According to DFT (r2SCAN), the (100) surface of Sr2ZrTiO6 (I4/m) (11.2 Å film) has a mean nearest-neighbour distance of 2.054 Å, a distance between the top and bottom atomic planes of the slab of 10.49 Å and a shortest nearest-neighbor distance of 1.768 Å.
At the DFT (r2SCAN) level, the (110) surface of YRhSb (F-43m) (11.4 Å film) shows a mean nearest-neighbour distance of 2.709 Å, a distance between the top and bottom atomic planes of the slab of 9.201 Å and a shortest nearest-neighbor distance of 2.675 Å.
According to DFT (r2SCAN), Ba3Au4Cu2(010) (C2/m, #12) (9.2-Å-thick slab) has a mean nearest-neighbour distance of 2.813 Å, a distance between the top and bottom atomic planes of the slab of 6.918 Å and a shortest nearest-neighbor distance of 2.548 Å.
At the DFT (PBEsol) level, KAl2NbO6(001) (C2/c, #15) (8.5-Å-thick slab) shows a mean nearest-neighbour distance of 1.866 Å, a distance between the top and bottom atomic planes of the slab of 7.318 Å and a shortest nearest-neighbor distance of 1.731 Å.
At the DFT (PBEsol) level, a thin (110)-oriented layer of V2Mo (thickness ≈ 11 Å, Ge substituted for the outermost V) shows a mean nearest-neighbour distance of 2.553 Å, a height difference Δz between the highest and lowest atoms of 8.629 Å and a substituent–host nearest-neighbor distance in the film of 2.644 Å.
According to DFT (r2SCAN), the (110) surface of CoPt2Ni (P4/mmm) (3.8 Å film) has a mean nearest-neighbour distance of 2.544 Å, a distance between the top and bottom atomic planes of the slab of 1.859 Å and a shortest nearest-neighbor distance of 2.511 Å.
According to DFT (PBEsol), U2SbN2(101) (I4/mmm, #139) (7.3-Å-thick slab) has a mean nearest-neighbour distance of 2.321 Å, a distance between the top and bottom atomic planes of the slab of 5.686 Å and a shortest nearest-neighbor distance of 2.086 Å.
At the DFT (r2SCAN) level, V4Cr3(010) (Cm, #8) (7.2-Å-thick slab) shows a mean nearest-neighbour distance of 2.349 Å, a distance between the top and bottom atomic planes of the slab of 5.761 Å and a shortest nearest-neighbor distance of 2.199 Å.
At the DFT (PBEsol) level, a (11-20) film of Zr3O (about 11 Å thick, with Ti for the outermost Zr) shows a mean nearest-neighbour distance of 2.182 Å, a height difference Δz between the highest and lowest atoms of 9.412 Å and a substituent–host nearest-neighbor distance in the film of 2.022 Å.
At the DFT (r2SCAN) level, IrRhPd(10-10) (P-3m1, #164) (9.4-Å-thick slab) shows a mean nearest-neighbour distance of 2.644 Å, a distance between the top and bottom atomic planes of the slab of 8.602 Å and a shortest nearest-neighbor distance of 2.590 Å.
According to DFT (PBEsol), a (101) film of Fe8N (about 8 Å thick, with Al for the outermost Fe) has a mean nearest-neighbour distance of 2.001 Å, a height difference Δz between the highest and lowest atoms of 7.113 Å and a substituent–host nearest-neighbor distance in the film of 1.962 Å.
At the DFT (r2SCAN) level, SrMg2Ag2Sn2(10-10) (R-3m, #166) (4.1-Å-thick slab) shows a mean nearest-neighbour distance of 2.811 Å, a distance between the top and bottom atomic planes of the slab of 3.647 Å and a shortest nearest-neighbor distance of 2.618 Å.
At the DFT (r2SCAN) level, CrIr2Rh(100) (I-4m2, #119) (5.6-Å-thick slab) shows a mean nearest-neighbour distance of 2.603 Å, a distance between the top and bottom atomic planes of the slab of 3.801 Å and a shortest nearest-neighbor distance of 2.564 Å.
At the DFT (PBEsol) level, the (010) surface of CsSnF3 (Pnma) (6.8 Å film) shows a mean nearest-neighbour distance of 2.250 Å, a distance between the top and bottom atomic planes of the slab of 4.424 Å and a shortest nearest-neighbor distance of 2.020 Å.
According to DFT (PBEsol), HgGeSe(100) (P2_1/m, #11) (11.8-Å-thick slab) has a mean nearest-neighbour distance of 2.692 Å, a distance between the top and bottom atomic planes of the slab of 10.81 Å and a shortest nearest-neighbor distance of 2.553 Å.
According to hybrid DFT (HSE06), Al3PAs2(100) (C2, #5) (11.9-Å-thick slab) has a mean nearest-neighbour distance of 2.383 Å, a distance between the top and bottom atomic planes of the slab of 10.44 Å and a shortest nearest-neighbor distance of 2.325 Å.
At the DFT (r2SCAN) level, TaMo3(100) (C2/m, #12) (7.9-Å-thick slab) shows a mean nearest-neighbour distance of 2.581 Å, a distance between the top and bottom atomic planes of the slab of 6.256 Å and a shortest nearest-neighbor distance of 2.433 Å.
At the hybrid DFT (HSE06) level, Fr2HgF2Cl2(100) (I4/mmm, #139) (5.0-Å-thick slab) shows a mean nearest-neighbour distance of 2.526 Å, a distance between the top and bottom atomic planes of the slab of 3.141 Å and a shortest nearest-neighbor distance of 2.369 Å.
According to DFT (r2SCAN), α-VIr(100) (Cmmm, #65) (8.6-Å-thick slab) has a mean nearest-neighbour distance of 2.434 Å, a distance between the top and bottom atomic planes of the slab of 7.917 Å and a shortest nearest-neighbor distance of 2.222 Å.
According to DFT (PBEsol), a thin (11-20)-oriented layer of BaPdAgZn (thickness ≈ 9 Å, Cu substituted for the outermost Ag) has a mean nearest-neighbour distance of 2.695 Å, a height difference Δz between the highest and lowest atoms of 7.071 Å and a substituent–host nearest-neighbor distance in the film of 2.489 Å.
According to hybrid DFT (HSE06), InAl2P3(010) (Cc, #9) (11.9-Å-thick slab) has a mean nearest-neighbour distance of 2.374 Å, a distance between the top and bottom atomic planes of the slab of 10.26 Å and a shortest nearest-neighbor distance of 2.306 Å.
At the DFT (PBEsol) level, Hf2Zr3Rh3(100) (Immm, #71) (6.8-Å-thick slab) shows a mean nearest-neighbour distance of 2.580 Å, a distance between the top and bottom atomic planes of the slab of 5.223 Å and a shortest nearest-neighbor distance of 2.479 Å.
According to DFT (r2SCAN), Cu3Al(11-20) (P3m1, #156) (5.3-Å-thick slab) has a mean nearest-neighbour distance of 2.441 Å, a distance between the top and bottom atomic planes of the slab of 4.176 Å and a shortest nearest-neighbor distance of 2.413 Å.
According to DFT (r2SCAN), the (10-10) surface of TiCu2 (P6/mmm) (10.9 Å film) has a mean nearest-neighbour distance of 2.457 Å, a distance between the top and bottom atomic planes of the slab of 9.688 Å and a shortest nearest-neighbor distance of 2.420 Å.